DFT results

r2SCAN+rVV10 run on monoclinic Cd₂SiTe₄ (Pc) finished: modulus of elasticity in shear = 16 GPa, elastic modulus = 41 GPa
r²SCAN run on Cs7Li4TlTa4O16 (P1), (100) surface finished: surface energy = 0.2 J m-2
r2SCAN+rVV10 run on tetragonal Sr₂LaO₃ (I4/mmm) finished: spectral width of the transparent region above the lowest plasmon frequency = 0.47 eV, width of the energy window where the principal components of Re ε differ in sign = 0.00 eV, chroma √(a*² + b*²) = 51, CIELAB lightness = 38, CIELAB red–green component = 48, b* color value (+ yellow, − blue) = 18
r²SCAN run on monoclinic LaY(BO₃)₂ (P2₁/c), (10-1) surface plane finished: surface energy = 1.0 J m-2
r²SCAN run on hexagonal PbSb (P6₃/mmc) finished: cell volume per atom = 32 A^3/atom
r2SCAN+rVV10 run on AlSb (P63mc), temperature: 300 finished: lattice thermal conductivity along the most conductive direction at 300 K (BTE, r2SCAN) = 46.47 W/(m K), mean κ_lat at 300 K with no phonon–isotope scattering (r2SCAN phonon BTE) = 46.00 W/(m K), four-phonon scattering rate of heat-carrying phonons normalized to their total rate at 300 K (Boltzmann equation, r2SCAN functional) = 20.8 %, mean free path above which phonons carry half of the heat at 300 K (Boltzmann transport, r²SCAN) = 331.7 nm, lattice thermal conductivity along the a axis at 300 K from the Boltzmann transport equation with r2SCAN = 46.47 W/(m K), r2SCAN lattice thermal conductivity κ_L in the b direction at 300 K from the phonon Boltzmann equation = 46.47 W/(m K); vs experimental value: AlSb (cubic, F-43m): thermal conductivity 0.57 W/(cm K) (300 K)
HSEsol run on orthorhombic InS (Pnnm) finished: formation enthalpy = -0.6 eV/atom; vs experimental value: formation enthalpy -138.1 kJ/mol (298.15 K)
r²SCAN run on cubic GdFePd₆ (Fm-3m), (110) surface plane finished: work function φ = 4.0 eV
r²SCAN run on tetragonal MgSnSb₂ (I-42d), temperature: 300 finished: lattice thermal conductivity along the most conductive direction at 300 K (BTE, r2SCAN) = 9.99 W/(m K), mean κ_lat at 300 K with no phonon–isotope scattering (r2SCAN phonon BTE) = 9.87 W/(m K), four-phonon scattering rate of heat-carrying phonons normalized to their total rate at 300 K (Boltzmann equation, r2SCAN functional) = 17.1 %, mean free path above which phonons carry half of the heat at 300 K (Boltzmann transport, r²SCAN) = 433.9 nm, lattice thermal conductivity along the a axis at 300 K from the Boltzmann transport equation with r2SCAN = 9.58 W/(m K), r2SCAN lattice thermal conductivity κ_L in the b direction at 300 K from the phonon Boltzmann equation = 9.58 W/(m K)
r2SCANh run on rhombohedral Ca₄GeTe₅ (R-3m) finished: cell volume per atom = 31 A^3/atom
r2SCAN+U with the gap of HSE06, with independent particles run on tetragonal TaV₂O₆ (P4₂/mnm) finished: optical constant k of the film at 193 nm = 0.98, Re(ñ) of the film at 193 nm = 2.34
r²SCAN run on orthorhombic BaY₂S₄ (Pnma) finished: cell volume per atom = 26 A^3/atom
HSE06 run on CsNd2Br7 (Cmc21) (remark: 4f levels left out) finished: theoretical min. direct gap = 4.65 eV, bandgap calculated with spin–orbit coupling (SOC) = 4.40 eV
r2SCAN+U run on low-temperature 2H-BaMnO₃ finished: modulus of elasticity in shear = 34 GPa, elastic modulus = 88 GPa
r²SCAN run on rhombohedral Li₆Os₈Ir₇ (R-3m), NM calculation finished: cell volume per atom = 14 A^3/atom
r2SCAN+rVV10 run on tetragonal Cu₃InS₄ (I-42m) finished: formation enthalpy = -0.5 eV/atom